Calculated properties

[r²SCAN] Cd₄MgS₄Se (space group R3m), (112̄0)-plane biaxial strain: +2.4% (remark: without LO-TO splitting): highest-frequency Γ mode without LO–TO splitting = 353 1/cm